Computed values

PtSSc4Se2 [P2/m, No. 10] by DFT (r2SCAN) → ΔH_f -1.72 eV/atom
CaN2Si [Cmce, No. 64] by DFT (r2SCAN) → ΔH_f -1.38 eV/atom
Ag2Cl7Zn2 [C2/m, No. 12] by r2SCAN+rVV10 → ΔH_f -0.97 eV/atom
K3Sr3GaSb4 [P63mc] by r2SCAN+rVV10 → ΔH_f -0.89 eV/atom
Cd2K3O6Os [C2/m, No. 12] by DFT (r2SCAN) → ΔH_f -1.44 eV/atom
AuBaGa2Zn [I-4m2, No. 119] by DFT (r2SCAN) → ΔH_f -0.48 eV/atom
C14H12N2O10Pd [P-1, No. 2] by r2SCAN+rVV10 → ΔH_f -0.55 eV/atom
Cl4La3O4Sb [Pmm2, No. 25] by DFT (r2SCAN) → ΔH_f -2.97 eV/atom
LaCu2Ga3 [P6/mmm] by DFT (r2SCAN) → ΔH_f -0.47 eV/atom
C14H18N2O5Zn [C2/c, No. 15] by r2SCAN+rVV10 → ΔH_f -0.37 eV/atom
Ho4Ni10Ga21 [C2/m] by DFT (r2SCAN) → ΔH_f -0.54 eV/atom
Mn2O9P2 [Pnma, No. 62] by r2SCAN+U → ΔH_f -2.09 eV/atom